{"compound": "vacancy-ordered double perovskite TiRb₂Cl₆", "method": "DFT (PBEsol)", "theoretical density [g/cc]": 2.950, "mean distance to the closest neighbouring atom [Å]": 2.597, "length of lattice vector a [Å]": 9.904, "average distance from the Ti site to its 6 nearest neighbors [Å]": 2.337, "lab value": "density = 2.92 g/cm³ (298 K), a = 9.94 Å (K2PtCl6 type (J1_1))"}
{"compound": "monoclinic Ga₃Hg₃Sb₂AsTe₃", "space_group": "Cm, no. 8", "method": "DFT (r2SCAN)", "theoretical density [g/cc]": 6.810, "mean distance to the closest neighbouring atom [Å]": 2.624, "length of lattice vector a [Å]": 7.585, "lattice constant b [Å]": 13.15, "c [Å]": 7.809, "β (conventional cell) [°]": 108.8}